With DFT-r2SCAN, we obtain for a substitutional antimony impurity at the nitrogen site in β-silicon nitride (P6_3/m) (3-fold Si-coordinated N site, mean distance 1.74 Å, total magnetic moment 0 μB for q = -2 and 1 μB for q = -3) (remark: it has rearranged away from the named sites; one charge is never the lowest (negative U); such energies were too low in their lab check) a vertical photoionization energy (electron release from charge -3) of 1.48 eV and a vertical emission energy if radiative (hole capture at charge -3) of 3.51 eV.
With DFT-r2SCAN, we obtain for a substitutional cobalt impurity at the hafnium site in baddeleyite-type hafnium oxide (μ_tot(q = +2) = 3 μB, μ_tot(q = +1) = 2 μB, q = +2 in a metastable atomic configuration) (remark: the same atoms are lower as another defect; the spin is unsure; one charge would lose its carrier to a band; the host also self-traps holes; such energies were too low in their lab check) a vertical photoionization energy (hole release from charge +2) of 0.45 eV.
Calculations on Ga on Si's site next to a vacancy of C in 4H-SiC (P63mc) (on the hexagonal site of Si and the quasi-cubic site of C, net spin 1 μB at charge 0 and 0 μB at charge -1, in a metastable form at charge 0) with DFT-r2SCAN (remark: a lower electronic state was found; such energies were too low in their lab check) yield a vertical photoionization energy (electron release from charge -1) of 1.12 eV and a vertical emission energy if radiative (hole capture at charge -1) of 1.49 eV.
With DFT-HSE06, we obtain for Se on O's site in α-quartz SiO2 (P3221) (net spin 1 μB at charge -1 and 0 μB at charge -2, in a metastable form at charge -2) (remark: one charge is never the lowest (negative U); it has rearranged away from the named sites; such energies were too low in their lab check) a vertical photoionization energy (electron release from charge -2) of 3.64 eV and a vertical emission energy if radiative (hole capture at charge -2) of 4.19 eV.
With DFT-HSE06, we obtain for a substitutional carbon impurity at the oxygen site in monoclinic gallium oxide (O site with Ga coordination number 4 and average bond distance 2.01 Å, supercell moment 1 μB for charge -1, 0 μB for charge -2, metastable atomic arrangement for charge -1) (remark: such energies were too low in their lab check) a vertical photoionization energy (electron release from charge -2) of 1.97 eV.
With HISS, we obtain for a substitutional mercury impurity at the zirconium site in monoclinic zirconia (P2_1/c) (spin state with total moment 1 μB for defect charge -3 and 0 μB for defect charge -4) (remark: one charge is never the lowest (negative U); it has rearranged away from the named sites; such values missed their lab check) a vertical photoionization energy (electron release from charge -4) of 3.13 eV.
With DFT-HSE06, we obtain for the hydrogen interstitial neighboring a nitrogen monovacancy in hexagonal gallium nitride (spin state with total moment 0 μB for defect charge +2 and 1 μB for defect charge +1) (remark: one charge is never the lowest (negative U); such energies were too low in their lab check) a vertical photoionization energy (electron release from charge +1) of 1.95 eV and a vertical emission energy if radiative (hole capture at charge +1) of 1.26 eV.
With DFT-r2SCAN, we obtain for a substitutional magnesium impurity at the hafnium site in ordered Hf0.5Zr0.5O2 (Pc) (μ_tot(q = +1) = 1 μB, μ_tot(q = 0) = 0 μB, q = 0 in a metastable atomic configuration) (remark: the same atoms are lower as another defect; the host also self-traps holes; such energies were too low in their lab check) a vertical photoionization energy (hole release from charge +1) of 1.40 eV.
With DFT-r2SCAN, we obtain for a substitutional hafnium impurity at the aluminum site in alpha-alumina (spin state with total moment 0 μB for defect charge -1 and 1 μB for defect charge -2) (remark: one charge would lose its carrier to a band; such energies were too low in their lab check) a vertical photoionization energy (electron release from charge -2) of 1.48 eV and a vertical emission energy if radiative (hole capture at charge -2) of 5.67 eV.
With DFT-r2SCAN, we obtain for a substitutional antimony impurity at the gallium site in InGaZnO4 (IGZO) (P2/m) (cation-ordered cell, M = 1 μB at charge +1, M = 0 μB at charge 0) (remark: one charge is never the lowest (negative U); such energies were too low in their lab check) a vertical photoionization energy (electron release from charge 0) of 1.22 eV and a vertical emission energy if radiative (hole capture at charge 0) of 0.58 eV.
With DFT-HSE06, we obtain for the gold interstitial in diamond cubic silicon (spin state with total moment 0 μB for defect charge +1 and 1 μB for defect charge 0) (remark: one charge is never the lowest (negative U); such energies were too low in their lab check) a vertical photoionization energy (electron release from charge 0) of 0.30 eV and a vertical emission energy if radiative (hole capture at charge 0) of 0.84 eV.
Calculations on the fluorine interstitial in zinc-blende Si0.5Ge0.5 (chemically ordered alloy, total spin moment of 0 μ_B in the +1 charge state and 1 μ_B in the 0 charge state) with DFT-HSE06 (remark: the same atoms are lower as another defect; one charge is never the lowest (negative U); such energies were too low in their lab check) yield a vertical photoionization energy (electron release from charge 0) of 0.57 eV and a vertical emission energy if radiative (hole capture at charge 0) of 0.52 eV.